{"compound": "baddeleyite-type HfO2", "system": "Fe at an interstitial site, total magnetic moment 4 μB for q = +2 and 3 μB for q = +1", "method": "HSE06 hybrid DFT", "remark": "the host also self-traps holes; such energies were too low in their lab check", "vertical emission energy if radiative (hole capture at charge +1) [eV]": 2.52, "vertical photoionization energy (hole release from charge +2) [eV]": 4.39}